Calculated properties

| compound | symmetry | case | theory | calculated band gap [eV] |
|---|---|---|---|---|
| BaPb3O4 | Cmmm | - | vdW-DF2 | 0.73 |
| Y6IrO12 | R-3 | +1.5% uniaxial strain along [0001] | hybrid DFT (HSE06) | 2.03 |
| CdMoIr2 | P4/mmm | - | hybrid DFT (HSE06) | 0.00 |
| La2C2P4ClF | Pm | - | DFT (PBEsol) | 0.00 |